DFT results

Bi6Sb2SeSTe10 (P1, triclinic) by PBE+D3(BJ) -> mean S–neighbor distance (3 nearest neighbors) 2.779 angstrom
YSc3In2N6 (C2/m, monoclinic) by GGA-PBEsol -> atomic volume 12.2 Å3/atom
Ge4S7Se (P3m1, trigonal), phosphorus-on-sulfur substitution (P(S)) (site 2 of 7), doped with 14.3% phosphorus by PBE+D3(BJ) -> a 3.403 angstrom, lattice parameter c 23.39 angstrom, ⟨dNN⟩ (dopant site, 3-fold coordination) 2.534 angstrom, ΔV/V (per-atom volumes) -0.502 %
BiIn3O6 (R3, rhombohedral) by HSEsol -> theoretical largest Eg near the Fermi energy 2.843 eV, theoretical E_gap (HOMO-LUMO) 2.843 eV
Ni4AuCuSn2 (R-3m, rhombohedral) by GGA-PBEsol -> near-Fermi-level density of states (DOS, window half-width ≈ 0.4 eV) 0.536 states/eV per atom
GaAl3N4 (Cm, monoclinic), neutral gallium vacancy defect (Vac(Ga)), (001) biaxial strain ε = -2.25% (a {10-11} plane of the underlying hexagonal structure), 32 atoms per cell by GGA-PBEsol -> average outward displacement of the defect's nearest neighbors 0.136 angstrom, max. displacement of host atoms 0.153 angstrom
Al2BN3, 2D slab by GGA-PBE -> mean in-plane stiffness (2D Young's modulus) 148.6 N/m
Ga3As2Sb(100) surface (Imm2, orthorhombic), 6.2 Å thick film by HSE06@PBE -> ionization potential 5.15 eV
theta-Al2O3 (C2/m), (001) surface, 10.9 Å film by rigid-ion Morse (force field) -> specific surface energy 2.45 J m-2 [experimental value: Al2O3 (phase not stated): mean surface energy = 0.9 J/m²]
rutile SnO2 (P42/mnm), (001) surface, 4.8 Å film by GGA-PBEsol -> average nearest-neighbour interatomic distance 1.973 angstrom, extent of the slab's atomic coordinates along the surface normal 3.406 angstrom, shortest interatomic distance 1.959 angstrom
La2Ti2O7 (Cmc21) by GGA-PBEsol -> a 3.892 angstrom, lattice parameter b 25.43 angstrom, lattice parameter c 5.530 angstrom
CdBiO2Br(010) surface (P2_1/m, monoclinic), 6.3 Å thick film by HSE -> ionization potential 6.67 eV
RbF (Fm-3m), (001) surface, 13.7 Å film by GGA-PBEsol -> ionization potential 5.44 eV
CaF2(010) surface (Pmc2_1, orthorhombic), 12.5 Å thick film by HSE06@PBE -> theoretical band gap Eg 8.02 eV [experimental value: bulk CaF2 (Fm-3m): band gap = 12.1 eV (bulk)]
NaCl by GW (G0W0@PBE) -> theoretical band gap Eg 8.06 eV [experimental value: band gap = 9.0 eV (approximate, optical absorption)]
HfSiO4 (Cmmm, orthorhombic), neutral hydrogen at an interstitial site (H(i)), 24-atom supercell, elemental reference states by PW91 (remark: doubtful: it includes the strain energy of another functional's geometry) -> formation enthalpy 1.00 eV